## diamond-cubic Ge, point defect O_i, at the measured lattice, charge 0, C1 but nearly C2 symmetry
r²SCAN results
mean bond length d_O–Ge from the defect O to its 2 nearest Ge atoms (64-atom host supercell, 1×1×1 k-mesh): 1.775 Å
total magnetic moment (spin contribution): 0 Bohr magnetons